r2SCAN predicts that the 237Np Mössbauer resonance in CsNpO4 in P21/c, #14 has an average Mössbauer isomer shift (IS) referenced to NpAl2 of -76 mm/s.